First-principles data

- N-decorated O vacancy near the interface of amorphous HfO2 on amorphous In2O3, within non-crystalline In2O3, 6.5 Å from interface no. 1: DFT-HSE06 (remark: one site in one model; a lower structure may be missing; the defect moves or rebonds away from this site; includes a wider rearrangement of the stack; an unsure charge correction; its depth differs with its charge; not checked against measurements) energy change on passivation, atoms exchanged with N2 molecules, Fermi level at midgap of amorphous In2O3 (negative if exothermic) -4.22 eV, E_reaction (passivation by NH3, −3/2 H2) at E_F = E_midgap of a-In2O3, negative for exothermic -3.11 eV
- N-decorated O vacancy near the SiO2/Si(001) interface in model 3, within non-crystalline SiO2, 0.4 Å from interface no. 1: DFT-r2SCAN (remark: one site in one model; the defect moves or rebonds away from this site; not checked against measurements) E(products) − E(reactants) for passivation by atom exchange with molecular N2, with ε_F at silicon midgap -1.78 eV, passivation energy with NH3, releasing 3/2 H2 (negative if exothermic, Fermi level at Si midgap) -0.79 eV
- an O vacancy with added N near the interface of orthorhombic Hf0.5Zr0.5O2(100) on amorphous Al2O3, 0.7 Å into the amorphous Al2O3 from interface 1: DFT-r2SCAN (remark: one site in one model; a lower structure may be missing; not checked against measurements) passivation energy referenced to molecular N2, negative when exothermic, with E_F at mid-gap of orthorhombic Hf0.5Zr0.5O2 1.50 eV, passivation reaction energy (negative if exothermic) from NH3, releasing 3/2 H2 (Fermi level at mid-gap of orthorhombic Hf0.5Zr0.5O2) 2.49 eV
- N-decorated O vacancy close to the interface of Al2O3 on Si(001), 0.2 Å inside the amorphous Al2O3 layer from interface 1, the top (001) Si face: HISS (remark: one site in one model; not checked against measurements) E(products) − E(reactants) for passivation by atom exchange with molecular N2, with ε_F at silicon midgap -1.57 eV, passivation energy with NH3, releasing 3/2 H2 (negative if exothermic, Fermi level at Si midgap) -0.35 eV
- (V_O + N) near the interface of cation-terminated In0.5Ga0.5As(001) with overlying Al2O3, depth 0.1 Å in In0.5Ga0.5As from interface 1, upper cation-terminated In0.5Ga0.5As(001)/Al2O3 interface: DFT-r2SCAN (remark: one site in one model; includes a wider rearrangement of the stack; not checked against measurements) passivation energy ΔE_pass w.r.t. molecular N2 at E_F − E_VBM = E_g/2 in In0.5Ga0.5As (< 0 if exothermic) 0.77 eV, reaction energy for defect + NH3 → passivated defect + 3/2 H2 (negative if exothermic), Fermi level at midgap of In0.5Ga0.5As 1.76 eV